Within r²SCAN+rVV10, Rb2Cd2Te2S [No. 12] is found to have a distance to the next valence band of 0.05 eV.
Zn7Sb2O12 [No. 15] was studied in r²SCAN, where its distance to the next valence band equals 0.00 eV.